Calculated properties

| formula | case | theory | remark | result |
|---|---|---|---|---|
| interfacial Hf in the Mo(110)/SiO₂(0001) coincidence interface (crystalline SiO₂, α-quartz structure, O-terminated) | solute on the most open Mo site, one per 1.19 nm², 17:6 cell match, 4.7° rotation, SiO₂ strain -0.9% and -4.3% | r2SCAN meta-GGA | not checked against measurements; an idealized interface, with no sites tried inside the SiO2; the partner has distorted | E_seg vs. substitutional solute in bulk Mo (E_seg < 0: segregation favored) -0.17 eV |
| interfacial Ag at coincident Mo(110)/TiN(001) | most stable interstitial configuration, interfacial area of 0.84 nm² per solute, 12:10 surface-cell matching, rotated 26.2°, strains of -1.9% and -4.1% applied to TiN | r2SCAN meta-GGA | not checked against measurements; an idealized interface, with no sites tried inside the TiN | E_seg vs. substitutional solute in bulk Mo (E_seg < 0: segregation favored) -0.27 eV |
| Ni at the bcc Mo Σ13 (510)[001] symmetric tilt boundary | Mo substitutional site, 2.2 Å off the boundary plane, 1 solute/0.76 nm² | r2SCAN meta-GGA | this method missed its lab check | E_seg vs. substitutional solute in bulk Mo (E_seg < 0: segregation favored) -0.51 eV |
| Zn at the Mo(110)/TaN(0001) coincidence interface with Ta-terminated WC-type TaN | one solute per 1.05 nm² of interface, lattice-matched at 15:14 surface cells with a 0.4° twist, mismatch strain of 1.4% and -0.7% taken up by TaN | r2SCAN meta-GGA | not checked against measurements; an idealized interface, with no sites tried inside the TaN | ΔE_seg for the most stable segregation site, bulk Mo substitutional reference (negative = attractive) -0.30 eV |